DFT results

Within HSE06 hybrid DFT, Ag6Au2In in Immm is found to have a heat of formation of -0.08 eV atom⁻¹.
NaCl-type yttrium monoselenide (-1.6% uniaxial deformation along [001]) was studied in PBEsol+SOC, where its computed band gap equals 0.00 eV. Experiment gives unstrained YSe (Fm-3m) a band gap of 0 eV (a metal, no gap).